compound; space group; system; theory; remark; density of states within about 0.4 eV of the Fermi level [states/eV per atom]
tetragonal Fe2GeSi; P4/mmm; Sb(Si), substitution level 1/8; HSE; doubtful; 0.124